[PBEsol] SnSi2 (space group I41/amd), (110) plane strained biaxially by +1.6%: volume per atom = 24.8 Å³ per atom
[LDA] GaB3P4 (space group Cm): volume per atom = 13.4 Å³ per atom